Ga7AlP3As5 [Cm, No. 8], N dopant on a P site (N_P) (site 3 of 3), sublattice concentration 1/6
functional: PBEsol
ΔE_sub: 0.68 eV

Ti6Bi2N [P-3m1, No. 164], neutral H at an interstitial site (H_i), supercell of 27 atoms
functional: HSE12
electronic density of states near the Fermi level (within about 0.4 eV): 0.497 states/eV per atom

Co2HfSi2 [I4/mmm, No. 139], Ca dopant on a Hf site (Ca_Hf), sublattice concentration 1/5
functional: r²SCAN+rVV10+SOC
ΔE_sub: 1.01 eV

YSiO(11-20) surface [R-3m, No. 166], d_slab = 5.6 Å
functional: HSE06
E_vac − E_VBM: 3.55 eV